Calculated properties

- platinum (space group Fm-3m), Co substituting for Pt at the (111) coherent twin boundary: PBEsol on r2SCAN geometries (remark: not checked against measurements) E$_{seg}$ at the site nearest the fault plane, negative for binding 0.027 eV, minimum segregation energy among sites near the fault, negative if attractive -0.020 eV
- titanium (space group P6$_{3}$/mmc), Nb replacing Ti at the peak of the γ-surface path for a 1/3[-12-10] displacement on (10-10): RPBE on r2SCAN geometries (remark: not checked against measurements) E$_{seg}$ at the site nearest the fault plane, negative for binding -0.208 eV
- F in place of one Al atom 2.9 Å below the Al-terminated NiAl(100) surface, F relaxes off the site: RPBE on rescaled rev-vdW-DF2 geometries (remark: the same calculation in rev-vdW-DF2 missed its lab check on pure metals) segregation energy relative to the equivalent site 5.7 Å below the surface (negative if this site is favored) -0.98 eV
- In substituting for one N atom 2.4 Å below the N-terminated (10-11) surface of TaN in the ε phase: r2SCAN+rVV10 on rescaled rev-vdW-DF2 geometries (remark: the same calculation in rev-vdW-DF2 missed its lab check on pure metals; metastable, as a structure with a displaced host atom lies over 1 eV lower; reference state: metastable, as a structure with a displaced host atom lies over 1 eV lower) segregation energy relative to the equivalent site 4.8 Å below the surface (negative if this site is favored) -1.08 eV
- tantalum (space group Im-3m), Zr replacing Ta at the peak of the γ-surface path for a 1/2[1-11] displacement on (110): PBEsol on r2SCAN geometries (remark: not checked against measurements) E$_{seg}$ at the site nearest the fault plane, negative for binding -0.269 eV
- HfN (space group Fm-3m), V on Hf's site at the coherent twin boundary through the cations on (111): r²SCAN (remark: not checked against measurements) E$_{seg}$ at the site nearest the fault plane, negative for binding 0.990 eV, minimum segregation energy among sites near the fault, negative if attractive 0.047 eV, Δγ per 1% of sites (dilute random solution estimate) 16.8 mJ/m²
- CdSe (space group P63mc), Ga on Cd's site at the I2 stacking fault on (0001), charge +1: r2SCAN (VASP) (remark: not checked against measurements; uncertain by about 0.01 eV from the potential step across the fault) dopant segregation energy at the site closest to the fault plane, taken from the side of the polar fault with the lower dopant energy, negative values meaning segregation is favored 0.019 eV, minimum segregation energy over sites near the planar fault, for the side of the polar fault on which the defect has the lower energy, negative if bound to the fault -0.005 eV
- InSb (space group F-43m), interstitial Li at the intrinsic stacking fault on (111), charge +1: HSE06 on r2SCAN geometries (VASP) (remark: not checked against measurements; uncertain by about 0.005 eV from the potential step across the fault) minimum segregation energy over sites in the planar fault, for the side of the polar fault on which the defect has the lower energy, negative if bound to the fault 0.094 eV, minimum segregation energy over sites near the planar fault, for the side of the polar fault on which the defect has the lower energy, negative if bound to the fault -0.004 eV
- RuAl (space group Pm-3m), Ta on Ru's site at the top of the slip by [001] on (110): PBEsol on r2SCAN geometries (remark: not checked against measurements; the straight path's top, though a path that relaxes sideways is lower) segregation energy on the site near the fault that is lowest in r2SCAN but not in this method, negative if bound -0.128 eV
- AlN (space group F-43m), Bi on N's site at the intrinsic stacking fault on (111), charge 0: r2SCAN (VASP) (remark: not checked against measurements) E$_{seg}$ at the site nearest the fault plane, negative for binding 0.350 eV, minimum segregation energy among sites near the fault, negative if attractive -0.169 eV, change in the fault energy per 1% of sites (of the N sites, estimated for a dilute random solution) -1.1 mJ/m²
- ZnS (space group F-43m), S vacancy at the intrinsic stacking fault on (111), charge 0: HSE06 on r2SCAN geometries (remark: not checked against measurements) E$_{seg}$ at the site nearest the fault plane, negative for binding -0.007 eV, minimum segregation energy among sites near the fault, negative if attractive -0.014 eV
- boron phosphide (space group F-43m), Ti substituting for B at the (111) coherent twin boundary, a rotation twin, charge +1: r2SCAN (VASP) (remark: not checked against measurements; uncertain by about 0.005 eV from the potential step across the fault) dopant segregation energy at the site closest to the fault plane, taken from the side of the polar fault with the lower dopant energy, negative values meaning segregation is favored 0.187 eV, minimum segregation energy over sites near the planar fault, for the side of the polar fault on which the defect has the lower energy, negative if bound to the fault -0.264 eV
- one H atom replacing one Si atom 1.5 Å under the Si-terminated (011) face of IrSi, axes b < a < c, H sits at the side of the vacancy, whose formation is included: RPBE on rescaled rev-vdW-DF2 geometries (remark: the same calculation in rev-vdW-DF2 missed its lab check on pure metals; reference state: a whole plane shifted sideways, so it may depend on the slab's size) segregation energy relative to the equivalent site 4.5 Å below the surface (negative if this site is favored) -0.23 eV
- zirconium nitride (space group Fm-3m), tantalum on a zirconium site at a coherent twin boundary on (111) passing through the cation plane: r²SCAN (remark: not checked against measurements) E$_{seg}$ at the site nearest the fault plane, negative for binding -0.120 eV, Δγ per 1% of sites (dilute random solution estimate) -3.9 mJ/m²
- Ru (space group Fm-3m), Cd on Ru's site at the coherent twin boundary on (111): PBEsol on r2SCAN geometries (remark: not checked against measurements; the reference site may not be converged) E$_{seg}$ at the site nearest the fault plane, negative for binding 0.362 eV, minimum segregation energy among sites near the fault, negative if attractive -0.093 eV
- hafnium (space group P6$_{3}$/mmc), cobalt on a hafnium site at an I2-type (0001) stacking fault: PBEsol on r2SCAN geometries (remark: not checked against measurements; a lower structure may be missing; this method finds another magnetic state) E$_{seg}$ at the site nearest the fault plane, negative for binding 0.108 eV, minimum segregation energy among sites near the fault, negative if attractive -0.156 eV